First-principles data

4H-silicon carbide in P6₃mc, Hg_Si, at a hexagonal (h) Si lattice site, total spin moment 2 μB in the 0 charge state and 1 μB in the -1 charge state by DFT-r2SCAN → generalized coordinate change ΔQ, charge states 0/-1 1.03 amu^½ Å, maximum ionic displacement between the 0 and -1 charge states 0.06 angstrom
initially clean, siloxane-terminated α-quartz SiO₂(0001) with 7.0 O/nm² replaced by F (2 F per O), in-plane supercell area: 1.44 nm2 by rev-vdW-DF2//r2SCAN+rVV10 (remark: a rebuilt layer, which a real surface needn't reach) → vacuum-level shift ΔE_vac from the unmodified surface, with the slab-interior potential as reference 0.58 eV
monoclinic IGZO in P2/m, (F_O + Fᵢ) complex, S = 1/2 center in charge state +1 on the O site (2 Ga + 2 Zn, d_avg = 1.99 Å), symmetry close to C1, host with ordered rows of Ga and Zn by DFT-HSE06 → spin population summed over all F atoms 0.02 electrons, spin population summed over all Ga atoms -0.01 electrons, spin population summed over all In atoms 0.00 electrons, spin population summed over all O atoms 0.99 electrons, spin population summed over all Zn atoms 0.01 electrons
o-ZrO₂:Si (Pca2₁, 6.25% of cations) with the dopants filling successive neighbouring cation planes stacked along [010], relaxed lattice, Zr₃₀Si₂O₆₄ simulation cell by DFT-HSE06 → tr(ε^S)/3 (static, relative) 28.3, κ along the long axis a (static, fixed strain) 20.6, low-frequency dielectric constant along [010], clamped cell 29.3, static dielectric constant parallel to the polarization axis c at constant strain 35.1
gas-phase ion-pair dissociation e⁻ + WO₂Br₂ → WOBr₂⁺ + O⁻ + e⁻ by ωB97M-V//ωB97X-D3(BJ) (remark: not checked against measurements) → thermochemical threshold E_th(0 K) 13.96 eV
amorphous ternary oxide containing gallium and zinc in a mole ratio of 5 to 1, Ga atom (with a share of the trapped electrons; neighbours O at 1.83, 1.93 and 1.94 Å; nearest metal Ga at 2.58 Å; 1.51 Å from the defect) at an O vacancy (charge 0; the missing O was bonded to 3 Ga; nearest metals Ga at 1.4 Å, Ga at 1.5 Å, Ga at 2.1 Å, Ga at 3.2 Å and Ga at 3.3 Å) by DFT-r2SCAN (remark: a learned potential made the glass) → defect-induced increase in the s-electron population of the atom's sphere 0.08
hexagonal germania, (Vac_O + Hᵢ) complex, charge 0, spin 1/2, about C1 symmetry, nucleus: O with 2 Ge at 1.73 to 1.79 Å, 1.79 Å from the atom with the most spin by r2SCAN on HSE06 geometries (remark: this charge is never the stable one) → ¹⁷O nuclear quadrupole coupling e²Qq/h -7.05 MHz, net unpaired spin inside the atomic Voronoi polyhedron 0.086 electrons
pseudomorphic Ti on Au(110) by DFT-PBEsol (remark: the same calculation in r2SCAN+rVV10 missed its lab check on wetting) → film growth energy per atom for ML 1 with unstrained bulk metal as the reference (negative sign = wetting) -0.05 eV, film growth energy per atom for monolayer 2, referenced to the relaxed bulk metal 0.30 eV, film growth energy per atom for monolayer 3, referenced to the relaxed bulk metal -0.44 eV, difference in surface energy between the 1 ML-covered and clean substrate, film atoms referenced to the bulk metal -0.07 J/m2, cohesive energy per atom of the first monolayer on the substrate, including film–substrate bonding, vs. free atoms (positive = bound) 5.87 eV, energy cost per atom of placing the first monolayer in the second layer, with the substrate's top layer above it -0.80 eV